Calculated properties

PBEsol gives Au8Ge(110) (I4/mmm) (t_film = 6.2 Å) a surface formation energy of 1.12 J/m^2. vdW-DF2 predicts that ordered Ta0.8Nb0.2Mo(110) (P4/mmm) (t_film = 6.8 Å) (remark: doubtful: it includes the strain energy of another functional's geometry) has a surface formation energy of 2.38 J/m^2. r2SCAN+rVV10 gives the (110) surface of BaSrAl2 (Cmcm) (13.1 Å film) (remark: doubtful: it includes the strain energy of another functional's geometry) a surface formation energy of 0.74 J/m^2. r2SCAN predicts that MnSe(10-10) (P6_3mc) (t_film = 3.6 Å) (remark: not the ground state) has a surface formation energy of 0.39 J/m^2.